DFT results

Ga(C₂H₅)₂(OH) + H₂O → Ga(C₂H₅)(OH)₂ + C₂H₆ (gas-phase protonolysis) / ωB97X-D3(BJ) / molar activation entropy from infinitely separated reactants along the singlet reaction path at 1 bar and 298 K: -153.8 J/(mol K) / ZPE contribution to ΔH‡ relative to the separated reactants on the singlet surface: -1.4 kJ mol⁻¹
adsorbed CH₃NCHC(CH₂)OH on Ni–Si-terminated NiSi(010) (lattice constants ordered b < a < c) / r²SCAN+rVV10//rev-vdW-DF2 (remark: the same calculation in rev-vdW-DF2 missed its lab check) / E_ad (negative = bound): -3.23 eV / E_form using CH₄, H₂O, NH₃ and H₂ gases as references: 3.34 eV
clean rutile GeO₂(110), ordered monolayer of the thiol C10H5F17S (R-SH → RS* + H*, R = 1H,1H,2H,2H-perfluorodecyl, H* on a surface anion) / optB88-vdW on rev-vdW-DF2 geometries (remark: this kind of calculation missed its lab check; sensitive to the slab's thickness) / most stable coverage by energy per molecule (among 2.24, 2.8 and 3.74): 2.80 molecules/nm²
pair of neutral Os and Hg atoms in vacuum, lowest-lying state found, unrestricted orbitals / scalar-relativistic r²SCAN / number of unpaired electrons (n_α − n_β) at r = 2 Å: 4 / number of unpaired electrons (n_α − n_β) at r = 2.2 Å: 4 / number of unpaired electrons (n_α − n_β) at r = 2.4 Å: 4 / number of unpaired electrons (n_α − n_β) at r = 2.6 Å: 4
dissociation of adsorbed SiHCl₃ into adsorbed SiCl₃ and H on Br-covered, Si-terminated tetragonal WSi₂(112) (6.4 Br nm⁻²), slab area 1.24 × 10⁻¹⁴ cm² per cell / RPBE//rev-vdW-DF2 (remark: the surface itself rearranges; the layer has a lower arrangement that the search missed; the barrier may be too high, as the path starts above the reactants' lowest state; the layer rearranges into a higher form than its reference, and a lower one may exist; the reactant is unbound in this method, so this means little) / activation energy (E_a) relative to the adsorbed reactant state: 2.63 eV
amorphous In-Ga mixed oxide with a molar In-to-Ga ratio of 2:1, O atom (neighbours Ga at 1.84 Å (which has 5 O), In at 2.06 Å (7 O), In at 2.13 Å (6 O)), defect-free, melt-quenched sample 2, broadened by 1 eV, energy scale aligned to the experimental peak of ZnO / r²SCAN with half a core hole (remark: such values missed their lab check; a learned potential made the glass) / E_onset (O K-edge, σ = 0.25 Mb): 531.74 eV / centre of gravity of the oxygen K-edge X-ray absorption spectrum over 528–548 eV: 539.10 eV / O K-edge NEXAFS peak position (1st of 3): 533.3 eV / O K-edge absorption peak energy (2nd of 3 peaks): 535.9 eV / E_peak (O K-edge absorption, peak 3 of 3): 541.0 eV
α-AlF3(01-12) at its sixfold site, reaction Al* + 3 F* + HCOOH(g) → Al vacancy + AlF2(HCOO)(g) + HF(g) at a top Al atom (originally bonded to 6 F), 1.92 nm² cell / RPBE//r²SCAN+rVV10 (remark: r2SCAN+rVV10 missed its lab check on which materials etch) / net reaction energy per atom removed: 3.15 eV
pristine (0001) facet of Co, ordered monolayer of the alcohol C10H5F17O (R-OH → RO* + ½ H2, R = 1H,1H,2H,2H-perfluorodecyl), 3.81 molecules/nm², 2 per cell / r²SCAN+rVV10 on rev-vdW-DF2 geometries (remark: not checked against measurements; uncertain by about 0.2 μB) / change in spin moment of the ferromagnetic slab upon adsorption: 0.5 μB per molecule
HCOOH(ads) → HCOO(ads) + H(ads) on Mo(110) at an O precoverage of 6.2 nm⁻², slab area 1.12 × 10⁻¹⁴ cm² per cell / rev-vdW-DF2 (remark: this method missed its lab check on clean surfaces' barriers; the barrier may be too high, as the path starts above the reactants' lowest state) / activation energy (E_a) relative to the adsorbed reactant state: 0.63 eV
amorphous 3:1:1 indium-gallium-zinc oxide, O atom (bonded to 1 In and 2 Zn; 2.95 Å from the defect) at an O vacancy with one H 2.7 Å away (charge -1; as H on metal; the missing O was bonded to 2 In and 1 Ga; the metals nearest to the vacant site are In at 1.5 Å, Ga at 1.7 Å, In at 2.9 Å, Zn at 3.2 Å and In at 3.3 Å) / LAK on r²SCAN geometries (remark: such values missed their lab check; a learned potential made the glass; metals trap two of the electrons, and in HSE06 such forms are almost never as stable as charge +1; includes a lasting rearrangement of the glass) / ¹⁷O quadrupolar coupling constant C_Q: 5.16 MHz
amorphous In-Ga mixed oxide with a molar In-to-Ga ratio of 1:5, O atom (neighbours Ga at 1.78 Å (which has 4 O), Ga at 1.79 Å (4 O); 3.26 Å from the defect) at an O vacancy (charge 0; the missing O was bonded to 1 In and 2 Ga; nearest metals Ga at 1.4 Å, In at 2.0 Å, Ga at 2.7 Å, Ga at 2.9 Å and Ga at 3.3 Å) / LAK with a full core hole on r²SCAN geometries (remark: such values missed their lab check; a learned potential made the glass) / O K-edge XANES onset shift (same atom, with defect minus without): -1.20 eV / defect-induced shift of the same atom's O K-edge absorption centroid: 0.02 eV
the gas-phase addition MoO2(acac)2 + Si2H6 → MoO(SiH3O)(SiH3)(acac)2, acac: acetylacetonate / ωB97X-D3(BJ) / molar activation entropy from infinitely separated reactants along the singlet reaction path at 1 bar and 298 K: -194.3 J/(mol K) / ZPE contribution to ΔH‡ relative to the separated reactants on the singlet surface: 9.2 kJ mol⁻¹
amorphous In-Zn mixed oxide with a molar In-to-Zn ratio of 2:1, In atom (bonded to 6 O at 2.15 to 2.35 Å), pristine, quenched model 5 / HSE06 on r²SCAN geometries (remark: such values missed their lab check, which had only other elements; a learned potential made the glass) / quadrupole coupling constant C_Q of ¹¹⁵In: -200 MHz
sapphire (Al2O3), Bi incorporated on the Al sublattice, charge +2 / r²SCAN + T-matrix (remark: not checked against measurements; the defect's scattering is probably a little low; a charged defect's resonance can depend on the cell's size) / ν_res, lowest resonant scattering frequency of phonons, sharp or broad, from phase shifts: 3.5 THz
Ru2Al3 (space group I4/mmm), Ar trapped at a vacancy of Al, the lowest of the inequivalent Al sites, Ar next to 5 Ru and 9 Al / RPBE on rescaled r²SCAN geometries (remark: not checked against measurements; the small cell strains the interstitial, raising its energy) / vacancy trapping energy of interstitial argon neglecting zero-point energy (positive when trapping is favorable): 5.21 eV / zero-point-corrected vacancy binding energy E_bind of interstitial Ar (ZPE from r2SCAN, positive when binding is favorable): 5.23 eV
amorphous 2:1:3 indium-gallium-zinc oxide, Zn atom (neighbours O at 1.92, 1.93 and 2.04 Å; H at 1.69 Å; nearest metal In at 2.76 Å; 1.69 Å from the defect) at an O vacancy holding one H (charge +1; as H on metal; the missing O was bonded to 1 In, 1 Ga and 1 Zn; nearest metals Zn at 1.9 Å, In at 2.2 Å, In at 3.0 Å, Zn at 3.1 Å and Zn at 3.1 Å) / r2SCAN (remark: such values missed their lab check; a learned potential made the glass; includes a lasting rearrangement of the glass) / zinc-67 quadrupolar coupling C_Q: 15.5 MHz / electric-field-gradient (EFG) asymmetry η: 0.72
orthorhombic Sb₂Se₃ (space group #62), Ba_Sb center, 4c site, 6-fold coordinated by selenium, average site–Se distance 2.95 Å / r²SCAN+rVV10 with HSE06 band edges (remark: this method missed its lab check) / transition level (+/−) above E_v: 0.28 eV / transition level (+/−) below E_c: 1.14 eV
SiO₂(101) (α-cristobalite, 4.9 single silanols/nm²), reaction O-GaEt2* + N2O → O-GaEt(OEt)* + N2 (oxidant's insertion; following O-H* + GaEt3 → O-GaEt2* + C2H6; the grafted Ga is bonded to one O and one OH of the surface), simulation box cross-sectional area: 1.63 nm2 / transition-state theory on HSE06-D3(BJ)//r²SCAN+rVV10 with a ωB97M-V cluster correction (remark: not checked against measurements) / log_10 k(300 °C) for barrier crossing by the adsorbed reactant (k in s⁻¹): -5.8 / log_10 k(400 °C) for barrier crossing by the adsorbed reactant (k in s⁻¹): -3.1
TiB2 (space group P6/mmm), Ta migration by the vacancy mechanism, on Ti's site, paired with a vacancy of Ti / RPBE on r²SCAN geometries (remark: not checked against measurements; activation energies built on it missed their lab check) / in-plane migration barrier, (001) plane: 7.35 eV / upper bound on the migration barrier for three-dimensional diffusion: 10.33 eV / highest transition-state energy among the impurity hops, referenced to the ground-state impurity–vacancy complex: 7.35 eV
oxygen transfer to the surface (CO₂* → CO* + O*) on tetragonal MoSi₂(112) with Si termination and an initial O adatom density of 7.3 nm⁻², slab area 1.24 × 10⁻¹⁴ cm² per cell / harmonic transition-state theory on rev-vdW-DF2 (remark: this method missed its lab check on clean surfaces' barriers; the layer has a lower arrangement that the search missed; the surface itself rearranges; counts from the reactant's rearranged layer; the top may be too high, as its layer is in a higher form than the reactant's; may include a further rebuilding of the surface; any barrier to entering the layer is left out; only an estimate, as no saddle converged) / log10 of the reactive uptake coefficient at 300 °C, excluding site blocking by the layer: -5.3
gallium on the arsenic site near the HfO₂/GaAs(110) interface, at 7.3 Å into GaAs off interface 1, the GaAs (110) upper face bordering HfO₂, with bonds to 4 Ga / TASK (remark: one site in one model; the same calculation in HSE06 missed its lab check) / (0/-1) charge transition level above the VBM of GaAs: 0.25 eV / (-1/-2) charge transition level above the VBM of GaAs: 0.64 eV
pristine tungsten (110) substrate, N atom (bonded to 2 C and Hf; one of 2 alike) of intact adsorbed HfCp(NMe2)3, surface concentration Γ = 0.88 nm⁻² / PBEsol ΔSCF on r²SCAN+rVV10 geometries (remark: its lab check passed, but had no case like this; partly dissociated, with a bond stretched by over 18%) / N 1s binding energy (referenced to the Fermi level, calibrated to one measured line): 397.95 eV
freestanding (-111)-oriented monoclinic ZrO₂ (P21/c) thin film with a thickness of 6 cation layers, clean film with 2 Ga on the Zr sublattice and 1 O vacancy per cell (A = 44 Å²), Ga in the cation layer nearest the vacuum / one-shot HSE06 on r²SCAN+rVV10 orbitals and geometries (remark: not checked against measurements) / ΔE_sol per Ga, β-Ga₂O₃ → m-ZrO₂: 0.547 eV per Ga
rs-BaO (16-f.u. supercell, 4 Ba replaced with Ca), one special quasirandom structure, stress-free, space group P1, pseudo-cubic axes ordered a ≤ b ≤ c / PBEsol (remark: the same calculation in PBEsol on the r2SCAN+rVV10 structure missed its lab check) / high-frequency dielectric constant along a: 4.28 / high-frequency dielectric constant along b: 4.30 / electronic (ion-clamped) permittivity along c: 4.24